First-principles data

- chlorinated α-Al2O3(0001), with 5.1 terminal Cl and 5.1 bridging OH per nm², surface Al atom (bonded to 6 O; 3.6 Å below the surface's top heavy atom; one of 14 alike): r2SCAN+rVV10 smallest bonded Al–O distance 1.78 angstrom, longest Al–O bond length 1.98 angstrom